BiBaLi (P-6m2); r²SCAN; calculated bandgap energy: 0.71 eV
PbO, sheet; HSE06; calculated bandgap energy: 3.54 eV
(10-10) alpha-Ta2C surface (P-3m1), 13.4 Å film; LDA; calculated bandgap energy: 0.00 eV; vs lab value: bulk Ta2C (P-3m1): band gap 0 eV (a metal, no gap)
ZnLiN, film, in (110) orientation,, about 10 Å thick; HSE06@PBE; calculated bandgap energy: 1.49 eV